galena (lead(II) sulfide) (space group Fm-3m, No. 225), gold interstitial (Au(i)) by r2SCAN+rVV10 -> dNN(Au–S) at q = +1 2.31 Å